First-principles data

3C-SiC, vacancy on the carbon sublattice adjacent to hydrogen at an interstitial site, 3C polytype, charge +1, Cs but nearly C2v symmetry by PBEsol at r2SCAN's lattice => length of the shortest H–Si bond at the defect center in a supercell of 90 lattice sites with single-k-point sampling 1.625 angstrom